When HF adsorbed on 4H-SiC(0001), with one H on each top Si atom (coverage 1.02 per nm², intact) is calculated with r²SCAN+rVV10, the deformation energy of the surface is 0.01 eV, the deformation energy of the adsorbate is 0.01 eV, the interaction energy of the deformed adsorbate and surface is -0.13 eV, the nonlocal dispersion term of the adsorption energy is -0.05 eV, the zero-point energy change on adsorption is 0.03 eV and the highest harmonic wavenumber of the adsorbate is 3923 cm-1. When titanium-doped R3m InGaZnO4 with a dopant concentration of 1.4×10²¹ cm⁻³ (11.1% of the gallium sites) (crystal with separate Ga and Zn layers, neutral dopants in a periodic supercell, undoped r2SCAN lattice parameters, without SOC) is calculated with LAK on r²SCAN geometries (remark: not checked against measurements), the mean energy of the second-lowest Ti d level in the conduction band (above the valence band edge) is 3.78 eV, the bottom of the second-lowest Ti d level in the conduction band (above the valence band edge) is 3.53 eV, the top of the second-lowest Ti d level in the conduction band (above the valence band edge) is 4.20 eV, the filling of the second-lowest Ti d level in the conduction band is 0.0 % and the share on Ti of the second-lowest Ti d level in the conduction band is 74 %. When gaseous TiF4(OH2) (name: aquatetrafluorotitanium) is calculated with binary-encounter-Bethe (BEB) theory on Hartree-Fock orbitals with an ωB97M-V threshold (remark: not checked against measurements; Hartree-Fock's electronic state may differ from DFT's), the electron-impact ionization rate coefficient (Maxwellian electrons, kT = 2 eV) is 1.3e-17 m³/s, the electron-impact ionization rate coefficient (Maxwellian electrons, kT = 3 eV) is 2.5e-16 m³/s, the electron-impact ionization rate coefficient (Maxwellian electrons, kT = 5 eV) is 3.4e-15 m³/s and the electron-impact ionization rate coefficient (Maxwellian electrons, kT = 10 eV) is 3.1e-14 m³/s. We ran rev-vdW-DF2//r²SCAN+rVV10 on the reaction RuO4 → RuO3* + O* at a full inhibitor layer of ethanol (bound by EtOH → C2H5O* + ½ H2; 4.7 per nm²), less one molecule per cell, on bare Cu(111) (1.48 nm² cell) (remark: not checked against measurements; an unconfirmed saddle; its electronic state is in doubt; the inhibitors move aside, over an unknown barrier) and found that its transition-state energy (relative to the separated reactants) is -2.26 eV, its activation barrier (from the adsorbed state) is 0.53 eV and its shift of the transition-state energy by the inhibitor (inhibited less uninhibited surface, each at its best site) is -0.47 eV.